DFT results

| compound | space group | case | method | mean atomic volume [A^3/atom] |
|---|---|---|---|---|
| BaCrS2 | P4/nmm | +1.5% biaxial strain in the (001) plane | MACE-MPA-0 (machine-learned potential) | 25 |
| Ag₇Pb₃ | C2/m | - | HSE06 | 21 |
| BaMgPb | P4/nmm | - | HISS | 34 |
| Mn₅Co₃B₈ | Cm | - | PET-OMat-S (machine-learned potential) | 8 |
| MoWIr6Ge8 | R3 | - | MACE-MPA-0 (machine-learned potential) | 15 |
| ordered Hf₀.₇₅Zr₀.₂₅O₂ | P-4m2 | - | GGA-PBEsol | 11 |
| MgGe2 | R-3m | - | LDA | 20 |
| ordered In₀.₇₅Ga₀.₂₅P | R-3m | under 6 GPa | r²SCAN | 19 |